Simulation summary

According to DFT (PBE), Co6FeMn [Fm-3m, cubic] has a near-Fermi-level density of states (DOS, window half-width ≈ 0.2 eV) of 1.441 states/eV per atom, a spin polarization around the Fermi energy of -18.81 %, a VRH shear modulus G of 80.93 GPa, a Hill-averaged Young's modulus of 206.0 GPa, an elastic stiffness constant C11 of 206.6 GPa and an elastic stiffness constant C12 of 123.5 GPa.
At the DFT (PBEsol) level, InCaAs [P6_3/mmc, hexagonal] (remark: doubtful) shows a near-Fermi-level density of states (DOS, window half-width ≈ 0.2 eV) of 0.524 states/eV per atom.